We ran DFT (PBEsol) on VHg2Ga [P4/mmm] and found that its N(E) within ~0.4 eV of E_F is 0.816 states/eV per atom, its Voigt–Reuss–Hill shear modulus is 42.44 GPa, its E_VRH is 113.5 GPa, its elastic stiffness constant C11 is 168.5 GPa, its elastic stiffness constant C12 is 92.60 GPa and its elastic stiffness constant C13 is 94.24 GPa. When TiWGe2Si2 [F222] is calculated with r2SCAN meta-GGA, the N(E) within ~0.4 eV of E_F is 0.314 states/eV per atom, the Voigt–Reuss–Hill shear modulus is 108.7 GPa, the E_VRH is 263.9 GPa, the ν_H is 0.214, the polycrystalline longitudinal sound velocity is 6.032 km/s and the transverse sound velocity v_t of the polycrystalline aggregate is 3.637 km/s. We ran HSE06 hybrid DFT on ZrNb2N3 [P-6m2] and found that its N(E) within ~0.4 eV of E_F is 0.228 states/eV per atom. When Ta3Mo5 [Im-3m] is calculated with HSE06 hybrid DFT, the N(E) within ~0.4 eV of E_F is 0.491 states/eV per atom. We ran rVV10 on a neutral missing selenium atom (v_Se) (site 1 of 4) in SnPt3Se8 [P-3m1] (calculated in a cell of 36 atoms) and found that its N(E) within ~0.4 eV of E_F is 0.294 states/eV per atom. When neutral interstitial carbon (C_i) in AgSn2 [I4/mmm] (calculated in a cell of 27 atoms) is calculated with HSE06 hybrid DFT, the N(E) within ~0.4 eV of E_F is 0.350 states/eV per atom. When a lead substitutional on molybdenum (Pb_Mo) in molybdenum mononitride [P3m1] (1-in-18 replacement) is calculated with r2SCAN meta-GGA, the N(E) within ~0.4 eV of E_F is 0.518 states/eV per atom. When a neutral missing copper atom (v_Cu) in Pt2CuAl [Pmmm] (calculated in a cell of 32 atoms) is calculated with DFT (PBEsol), the N(E) within ~0.4 eV of E_F is 0.276 states/eV per atom.